Calculated properties

crystal & case & theory & newly formed Ge–Ga bond distance in the final state [Å] & newly formed H–N bond distance in the final state [Å] \\
\hline
pristine GaN(11-20) & reaction GeH4(g) → GeH3* + H* (dissociative adsorption; GeH3 goes to the Ga atom and H to the N atom) at two bonded surface atoms (bare Ga and bare N), 1.14 nm² supercell & r²SCAN+rVV10 & 2.42 & 1.02 \\